Calculated properties

hexagonal NiMn5 in P-62m, #189 was studied in DFT (PBEsol), where its DOS within ~0.2 eV of E_F equals 1.280 states/eV per atom.

Within DFT (PBEsol), Rb2K2AuBr2Cl in P2/m (+1.2% biaxial strain in the (001) plane) is found to have an average in-plane normal stress (+ tensile, − compressive) of 0.210 GPa.